Q: What does r2SCAN+rVV10 give for Ba2AgS2I2 (I4/mmm)?
A: The formation energy from the elements is -1.68 eV/atom.

Q: What does r2SCAN+rVV10 give for RbSn₂IBr₄ (I4/mcm, no. 140)?
A: The formation energy from the elements is -1.07 eV/atom.